DFT results

formula & space group & case & experiment & functional & remark & result \\
\hline
orthorhombic NiPtV & Imm2 & (010)-oriented surface, 5.5 Å slab & - & MACE-MPA-0 (machine-learned potential) & - & surface energy 2.5 J/m2 \\
W4MoS10 & Cm & sheet, 1 layer & - & MACE-MPA-0+D3(BJ) (machine-learned potential) & - & formation energy -0.9 eV/atom \\
WMoSi4 & C2/m & (100) surface, 7.8 Å film & - & RPBE & - & surface energy 2.3 J/m2 \\
CoFe & - & slab cut parallel to the (001) plane, ~8 Å thick ({110} of the parent cubic lattice) & - & revPBE & - & theoretical band gap 0.0 eV \\
rock-salt hafnium carbide & - & (001)-oriented surface, 18.6 Å slab & HfC (phase not stated): mean surface energy 2.13 J/m² (1723 K, multiphase equilibrium) & DFT-PBEsol & doubtful: it includes the strain energy of another functional's geometry & surface energy 2.0 J/m2 \\
rhombohedral As$_2$Cu$_4$Sr & R$\bar{3}$m & neutral vacant Cu site (next to 4 As and 6 Cu), 28-atom simulation cell & - & DFT-PBE & - & density of states within about 0.4 eV of the Fermi level 0.240 states/eV per atom \\
orthorhombic Co$_3$Fe$_2$Ni & Pmm2 & - & - & DFT-PBEsol & - & lattice constant a 2.465 Å; lattice constant b 3.488 Å; lattice constant c 7.457 Å; density 8.991 g/cm³; mean distance to the nearest neighbour 2.460 Å; mean distance from Ni to its 12 nearest neighbours 2.477 Å \\
Ba2CoCuO6 & P-3m1 & - & - & DFT (LDA) & - & largest spin moment on one atom 0.645 μB \\
InGa5P6 & P3m1 & neutral P-on-Ga antisite (site 4 of 5), 36-atom cell & - & DFT-PBE & - & mean outward shift of the defect site's first shell of neighbours 0.031 Å; largest shift of a host atom 0.060 Å \\
monoclinic AlCo$_8$Ta$_3$ & C2/m & - & - & DFT-PBE & - & theoretical band gap 0.0 eV \\
monoclinic MoNb$_2$S$_4$Se$_4$W & Pm & - & - & rVV10 & - & formation energy -0.8 eV/atom \\
trigonal Ag$_2$Cr$_3$SSe$_5$Te & P31m & - & - & rev-vdW-DF2 & - & magnetic moment 0.1 μB/atom \\
trigonal TiZr & P$\bar{3}$m1 & (10$\bar{1}$0)-oriented surface, 10.5 Å slab & - & DFT-PBEsol & - & surface energy 1.9 J/m2 \\
rhombohedral AsIMg$_2$ & R3m & - & - & PET-MAD-S 1.6+D3(BJ) (machine-learned potential) & - & volume 31 Å³/atom \\
orthorhombic MoNbW$_2$ & Imm2 & (010)-oriented surface, 6.8 Å slab & - & DFT-PBE & - & surface energy 3.0 J/m2 \\
monoclinic C$_2$N$_3$Ti$_5$ & C2/m & W on the Ti site (next to 4 C and 2 N), sublattice concentration 1/15 & - & DFT-PBE & - & substitution energy 2.0 eV \\